DFT results

vdW-DF3-opt1 gives a 2D sheet of HfNb2Te6 (space group C2/m) (2 layers) an electron work function of 5.03 eV.